First-principles data

When the Ca vacancy neighboring La replacing Ca in fluorite calcium fluoride (most stable configuration of each charge state) is calculated with r²SCAN (remark: the supercell may bias an open shell's anisotropy; not checked against measurements), the slope of the formation energy with tensile biaxial strain in the (001) plane (charge 0, minimum over orientations) is -157 meV/%, the slope of the formation energy with tensile biaxial strain in the (001) plane (charge 0, maximum over orientations) is -101 meV/%, the slope of the formation energy with tensile strain under uniaxial stress along [110] (charge 0, minimum over orientations) is -54 meV/% and the slope of the formation energy with tensile strain under uniaxial stress along [110] (charge 0, maximum over orientations) is -27 meV/%.

We ran HSE on Zr replacing Si neighboring Zr replacing Si in low quartz (silicon dioxide) (most stable configuration of each charge state) (remark: the supercell may bias an open shell's anisotropy; depends on the cell's size; not checked against measurements) and found that its slope of the formation energy with tensile biaxial strain in the (001) plane (charge +1, Fermi level at the valence band top) is -85 meV/%, its slope of the formation energy with tensile strain under uniaxial stress along [100] (charge +1, Fermi level at the valence band top, minimum over orientations) is -70 meV/% and its slope of the formation energy with tensile strain under uniaxial stress along [100] (charge +1, Fermi level at the valence band top, maximum over orientations) is -6 meV/%.

We ran DD-r2SCAN on Y replacing Zr neighboring N replacing O in monoclinic zirconium oxide (most stable configuration of each charge state) (remark: the supercell may bias an open shell's anisotropy; not checked against measurements) and found that its slope of the formation energy with tensile biaxial strain in the (001) plane (charge +1, Fermi level at the valence band top) is -166 meV/% and its slope of the formation energy with tensile strain under uniaxial stress along [100] (charge +1, Fermi level at the valence band top) is -78 meV/%.

We ran DD-r2SCAN on Ta replacing Hf neighboring N replacing O in polar orthorhombic hafnium dioxide in #29 (most stable configuration of each charge state) (remark: the supercell may bias an open shell's anisotropy; not checked against measurements) and found that its slope of the formation energy with tensile biaxial strain in the (001) plane (charge +1, Fermi level at the valence band top) is 44 meV/% and its slope of the formation energy with tensile strain under uniaxial stress along [100] (charge +1, Fermi level at the valence band top) is -7 meV/%.

We ran HSE on Sr replacing La in rhombohedral lanthanum aluminum oxide (most stable configuration of each charge state) (remark: rough, as the host's stress is far from linear; the supercell may bias an open shell's anisotropy; not checked against measurements) and found that its slope of the formation energy with tensile biaxial strain in the (001) plane (charge +1, Fermi level at the valence band top) is -51 meV/%, its slope of the formation energy with tensile strain under uniaxial stress along [100] (charge +1, Fermi level at the valence band top, minimum over orientations) is -35 meV/% and its slope of the formation energy with tensile strain under uniaxial stress along [100] (charge +1, Fermi level at the valence band top, maximum over orientations) is 18 meV/%.

We ran HSE on an interstitial H atom neighboring Zn replacing Al in sapphire (aluminium oxide) (most stable configuration of each charge state) (remark: the supercell may bias an open shell's anisotropy; not checked against measurements) and found that its slope of the formation energy with tensile biaxial strain in the (001) plane (charge +1, Fermi level at the valence band top) is -164 meV/%, its slope of the formation energy with tensile strain under uniaxial stress along [100] (charge +1, Fermi level at the valence band top, minimum over orientations) is -99 meV/% and its slope of the formation energy with tensile strain under uniaxial stress along [100] (charge +1, Fermi level at the valence band top, maximum over orientations) is -35 meV/%.